First-principles data

Task: estimate the EAM (force field) result for CoCu7 in P-6m2.
Answer: lowest optical phonon at the zone centre (negative if imaginary) 97.60 cm⁻¹

Task: estimate the PET-OMat-S (machine-learned potential) result for Ti2Mn2Ni2GaAl in P-4m2, no. 115.
Answer: lowest optical phonon at the zone centre (negative if imaginary) 159.7 cm⁻¹

Q: What does PET-OMat-S (machine-learned potential) give for Co5Ni4 in I4/mmm, no. 139?
A: The lowest optical phonon at the zone centre (negative if imaginary) is 163.2 cm⁻¹.

Q: What does GGA-PBEsol give for Cs4Au2PAs in Amm2, no. 38?
A: The lowest optical phonon at the zone centre (negative if imaginary) is 32.89 cm⁻¹.

Q: What does SevenNet-0 (machine-learned potential) give for Y2CoMnCSi2 in Cm, no. 8?
A: The lowest optical phonon at the zone centre (negative if imaginary) is 122.8 cm⁻¹.

Q: What does SevenNet-l3i5 (machine-learned potential) give for Sr4N2HBr in R-3m?
A: The lowest optical phonon at the zone centre (negative if imaginary) is 38.75 cm⁻¹.

Q: What does DFT-LDA give for Ni2Si in Fm-3m, no. 225?
A: The lowest optical phonon at the zone centre (negative if imaginary) is 260.4 cm⁻¹.

Q: What does PET-OMat-S (machine-learned potential) give for Pd5CuIn4 in P4/mmm, no. 123?
A: The lowest optical phonon at the zone centre (negative if imaginary) is 42.60 cm⁻¹.

Task: estimate the MACE-MPA-0 (machine-learned potential) result for Fe7Co3 in P3m1, no. 156.
Answer: lowest optical phonon at the zone centre (negative if imaginary) 26.30 cm⁻¹

Q: What does HSE give for ScTa2Sn4 in I4/mmm, no. 139?
A: The lowest optical phonon at the zone centre (negative if imaginary) is -41.23 cm⁻¹.

Q: What does PET-MAD-S 1.6 (machine-learned potential) give for Au8Ge in I4/mmm, no. 139?
A: The lowest optical phonon at the zone centre (negative if imaginary) is 39.05 cm⁻¹.

Q: What does vdW-DF-C09 give for LiNbIrTl in F-43m, no. 216?
A: The lowest optical phonon at the zone centre (negative if imaginary) is 153.9 cm⁻¹.